{"compound": "PtB", "space_group": "P-3m1", "system": "(10-10) surface, 13.3 Å film", "method": "MS-B86bl", "remark": "doubtful", "work function [eV]": 5.34}
{"compound": "CaAu5GaGe", "space_group": "Imm2", "method": "SevenNet-0 (machine-learned potential)", "highest zone-centre vibration of the computed cell [cm⁻¹]": 191.8}